DFT results

With ωB97X-D3(BJ), we obtain for gaseous Se(NEtMe)(OH) (name: (ethylmethylamido)(hydroxo)selenium) a Hirshfeld charge of the selenium atom of 0.16 e, a net Hirshfeld charge on the ethylmethylamide ligand of -0.03 e and a net Hirshfeld charge of the hydroxide ligand of -0.14 e. With ωB97X-D3(BJ), we obtain for gaseous Se(OH)(OiPr) (name: hydroxo(isopropoxo)selenium) a Hirshfeld charge of the selenium atom of 0.20 e, a net Hirshfeld charge of the hydroxide ligand of -0.11 e and an OiPr Hirshfeld charge of -0.10 e.